crystal & symmetry & case & method & remark & spacing of the Fe-Fe neighbours stretched most by the load at 25% strain in tension [Å] & spacing of the Fe-Fe neighbours stretched most by the load at 27.5% strain in tension [Å] & spacing of the Fe-Fe neighbours stretched most by the load at 30% strain in tension [Å] & spacing of the Fe-Fe neighbours stretched most by the load at 32.5% strain in tension [Å] & spacing of the Fe-Fe neighbours stretched most by the load at 35% strain in tension [Å] \\
\hline
Fe & Im-3m & in tension along [111], other stresses relaxed & DFT-PBEsol & past the first instability in PBEsol & 3.018 & 3.078 & 3.139 & 3.199 & 3.260 \\